r2SCAN meta-GGA predicts that YZrGa4 (I-4m2) has a Fermi-level density of states of 0.24 per eV per atom.

r2SCAN meta-GGA predicts that AlGaAuCa (Cmc2_1) has a Fermi-level density of states of 0.26 per eV per atom.